At the r2SCAN level, Cs2BaF4 (I4/mmm) shows a mass density of 4.18 g/cm³, a formation energy with respect to competing phases of 81 meV per atom and an energy of cohesion of 4.33 eV atom⁻¹.
According to r2SCAN, NaPaO3 (R-3) has a net magnetic moment μ of 0.00 Bohr magnetons per atom.
According to r2SCAN, Th2GeTe (R-3m) has a volume of 30.3 Å^3/atom.
At the HSE06 level, InSiO2(AsO4) (C2) shows a computed smallest direct band-gap energy Eg,dir of 4.93 eV, a computed electronic band gap Eg with SOC included of 4.83 eV, a mass density of 4.38 g/cm³ and a formation energy with respect to competing phases of 55 meV per atom.